Computed values

According to r2SCAN+rVV10, the etch step (*NH)(*O)SiF2 + HF(g) → (*NH)SiF3 + *OH (HF breaking the Si-O back bond; once the site has reacted with 1 HF) on amorphous Si2N2O surface with 1.7 NH2/nm², 3.4 OH/nm² and 3.4 NH/nm² (at the Si coordinated before reaction to two F (1.58, 1.60 Å), one O (1.62 Å) and one N (1.68 Å), the 1.62 Å bond breaking, 1.18 nm² cell) (remark: its edge-sharing tetrahedra may be unusually reactive; one patch of a glass that a learned potential made; one site of one small amorphous model; the surface is metastable, as it has a lower form) has a zero-point vibrational energy (ZPVE) contribution to the reaction energy from isolated reactants to product of 0.09 eV.
According to r2SCAN+rVV10, the ligand transfer O* + SiF4 → O-SiF3* + F*, which hands F to a top Hf atom (originally bonded to 6 O) on bare monoclinic HfO2(-111) (1.31 nm² cell) (remark: not checked against measurements; a higher saddle may lie on the way; the saddle covers only a later part of the step; the saddle covers only part of the step) has a barrier height for the reverse reaction of 0.11 eV.
At the rev-vdW-DF2 level, adsorbed SiH3SiH2 on CoSi(100) (mixed Co/Si termination, Cl precoverage 8.5 nm⁻²) (A = 1.17 nm²) (remark: the surface itself rearranges; the layer rearranges into a higher form than its reference, and a lower one may exist) shows a net adsorbate charge (Bader partitioning of the electron density) of 0.30 e, an adsorption-induced work function change of 0.01 eV and a highest harmonic wavenumber of the adsorbate of 2160 1/cm.
According to r2SCAN, H interstitial at the (103)[010] symmetric tilt GB in C11b MoSi2 (best interstitial site found, one segregated atom per 0.99 nm² of boundary plane) (remark: not checked against measurements) has a ΔE_seg (bulk interstitial reference in MoSi2, negative = segregation favored) of 0.05 eV.
According to r2SCAN ΔSCF on HSE06 geometries, a Si atom (bonded to 1 B at 2.07 Å, 2 Si at 2.35 to 2.36 Å and 1 Ge at 2.45 Å; bonded to the added B; 0.8 Å into the Si0.75Ge0.25 from the interface) at a Si dangling bond (backed by two O and one Si) with B in place of the Si (charge 0; 1.1 Å into the amorphous SiO2 from the interface) in a stack of SiO2 on Si0.75Ge0.25(110) biaxially strained to the Si lattice constant (remark: atoms' shifts narrowly missed their lab check; one small model of the interface; the frozen core made Si's shifts 12% too large in test molecules) has a Si 2p chemical shift relative to the same atom in the absence of the defect of 0.07 eV.
At the r2SCAN level, the (Ag_{Zn}–Si_{Zn}) defect complex in wurtzite zinc oxide in P63mc (in the q = +1 charge state) (remark: such values missed their lab check, which had only other elements) shows an initial-state Zn 2p core-level binding energy shift relative to the pristine crystal for an atom 4.9 Å from the defect center (higher value of 2 inequivalent site types at that distance) of 0.68 eV.
According to PBEsol ΔSCF on r2SCAN+rVV10 geometries, a surface Ti atom (bonded to 5 O, and to N of the adsorbate; 0.8 Å below the adsorbate-free surface's top heavy atom) beside intact adsorbed aniline on bare TiO2 anatase (101) surface (adsorbed at a surface density of 0.86 × 10¹⁴ per cm²) (remark: less sure, as electrons probably drifted into a level that the hole pulls down; less sure for a transition metal in a compound) has a XPS chemical shift of Ti 2p3/2 from the substrate component of -0.13 eV.
According to r2SCAN on r2SCAN+rVV10 geometries, the reaction Ta-N + CH3OH → Ta-OCH3 + H-N of one molecule with one Ta-N bond in amorphous-phase Ta3N5 (one reaction site selected for a low transition state, bond length 2.11 Å, 6 N on the attacked Ta, 4 Ta on the leaving N, angles to that bond at N of 95°, 119° and 148°) (remark: not checked against measurements; a learned potential made the glass; other bonds change too; the search is unsure in glasses with a metal) has an insertion energy of the intact molecule from the gas phase to a site beside the bond in the empty glass of 1.12 eV.
According to r2SCAN on HSE06 geometries, Ga on Ge's site next to Si on Ge's site in rutile GeO2 in P42/mnm (charge 0, spin 1/2, about Cs symmetry, nucleus: Ge with 6 O at 1.83 to 2.05 Å, 2.05 Å from the atom with the most spin) has a nuclear quadrupole coupling constant C_Q of ⁷³Ge of -19.1 MHz and a net spin within the atom's Voronoi cell of -0.007 electrons.
According to DD-PBE0 on HSE06 geometries, the (Bi_{Si}–N_{i}) defect complex in silicon-I (charge +1, spin 1/2, about Cs symmetry, nucleus: Si with 1 N at 1.73 Å and 3 Si at 2.30 to 2.56 Å, with the most spin) (remark: sensitive to the k-mesh) has a net spin within the atom's Voronoi cell of 0.290 electrons.
At the PBEsol ΔSCF on HSE06 geometries level, an O atom (bonded to 3 Zr at 2.07 to 2.23 Å; 3.2 Å from the defect's centre; 5.9 Å into the amorphous ZrO2 from the other interface) at an O vacancy (charge 0; 5.7 Å into the amorphous ZrO2 from the interface) in a stack of non-crystalline ZrO2 layer over a non-crystalline Al2O3 underlayer (remark: atoms' shifts narrowly missed their lab check; one small model of the interface; includes a wider rearrangement of the stack) shows an O 1s chemical shift relative to the same atom in the absence of the defect of 0.05 eV, an O 1s core-level shift in the initial-state approximation, with respect to the same atom in the absence of the defect of 0.06 eV and a final-state (screening) contribution to the O 1s binding energy shift relative to the same atom in the defect-free structure of -0.01 eV.
According to DLPNO-CCSD(T)/CBS//B3LYP-D4 plus ωB97M-V/SMD solvation, the SiH(SiH3)(OH)-H + H2O2 reaction (aqueous Si-H oxidation, cluster model of Si) (3 additional explicit water molecules, 1 M etchant, stepwise oxidation, alternative to the lowest pathway found) (remark: this method missed its lab check) has a Gibbs free energy of activation ΔG‡ at 25 °C for the greatest climb from the reactants or any previously reached minimum of 126.6 kJ/mol.
At the PBE0-D3(BJ)/SMD//B3LYP-D4 level, the aqueous cleavage of the Si-N bond of Si(OH)3-NHSi(NH2)3 (a cluster model of silicon nitride) by water (3 further explicit waters, in pure water, associative path) (remark: this method missed its lab check) shows a product-complex free energy at 25 °C, referenced to the free reactants of -28.3 kJ/mol.
At the r2SCAN+rVV10 level, a single Bi atom adsorbed on Au(111) shows a minimum adatom–Au distance at the TS of the lowest-barrier hop of 2.69 Å, a perpendicular height at the transition state for the most favourable hop, referenced to the clean surface's highest atom of 2.06 Å, a q_Bader at the saddle point of the easiest hop of 0.55 e and a Hirshfeld spin moment (absolute value) of the diffusing adatom at the top of the lowest hopping barrier of 0.00 μ_B.
According to HSE06-D3(BJ)//r2SCAN+rVV10, the ligand transfer F* + TaCl5 → Cl* + TaFCl4, which hands Cl to a top Al atom (originally bonded to 3 O and 3 F) on fluorinated α-Al2O3(0001) with 15.3 F/nm² (cell area 1.37 nm²) (remark: not checked against measurements; a surface atom is also pulled from its site) has a reaction energy before product desorption, relative to the separated reactants of 1.63 eV.
According to transition-state theory on PBEsol, isolated Ag_ad on Pt(111) (biaxial tension, ε = 3%) (remark: not checked against measurements; only a scale, as the barrier is under 3 kT) has a jump rate per path along the easiest diffusion direction at 400 °C of 1.2e+11 s⁻¹.